Simulation summary

- Cs2TiSe3 (space group C2/m, #12): PBE total magnetic moment per atom 0.00 μB per atom
- U2VO7(PO4) (space group I-4m2, #119): PBEsol total magnetic moment per atom 0.00 μB per atom
- Tl2HgSnSe4 (space group I-42m, #121): r²SCAN+rVV10 total magnetic moment per atom 0.00 μB per atom
- NaSiO2(OH) (space group P1): r²SCAN+rVV10 total magnetic moment per atom 0.00 μB per atom
- BaCaSi (space group Pnma): r²SCAN+rVV10 total magnetic moment per atom 0.00 μB per atom
- LaRhAgSn2 (space group P4/nmm, #129): r2SCAN total magnetic moment per atom 0.00 μB per atom
- AgO (space group I41/amd, #141): PBE total magnetic moment per atom 0.00 μB per atom
- OsSn2 (space group Fm-3m, #225): PBE total magnetic moment per atom 0.00 μB per atom
- ordered ScSI0.5Cl0.5 (space group Pmm2, #25): r²SCAN+D3 total magnetic moment per atom 0.00 μB per atom
- Tl2Ti2O7 (space group C2): HSE06 total magnetic moment per atom 0.00 μB per atom
- LiIrGe (space group P4/nmm): r2SCAN total magnetic moment per atom 0.00 μB per atom
- In2Se3 (space group Cc, #9): r2SCAN total magnetic moment per atom 0.00 μB per atom
- LiNpCu2P2 (space group P-3m1, #164): r2SCAN total magnetic moment per atom 0.66 μB per atom
- DyRh4In3 (space group Im-3m, #229): r2SCAN (remark: 4f moments left out) total magnetic moment per atom 0.00 μB per atom
- MnNi3N (space group Pm-3m, #221): r2SCAN total magnetic moment per atom 1.08 μB per atom
- CsZnAs (space group P-6m2, #187): r²SCAN+rVV10 total magnetic moment per atom 0.00 μB per atom